First-principles data

crystal	symmetry	case	theory	quadrupole coupling eQVzz/h of ³³S [MHz]	field-gradient asymmetry η	net spin on the atom (in its Voronoi cell) [electrons]	net s spin on the atom (in its PAW sphere) [electrons]	net p spin on the atom (in its PAW sphere) [electrons]	net d spin on the atom (in its PAW sphere) [electrons]
diamond cubic Si	Fd-3m	Al on Si's site next to S on Si's site, charge 0, spin 1/2, about Cs symmetry, nucleus: S with 2 Si at 2.30 Å and 1 Al at 2.43 Å, part of the defect, 2.76 Å from the atom with the most spin	hybrid DFT (HSE06)	12.9	0.83	0.063	0.031	0.008	0.003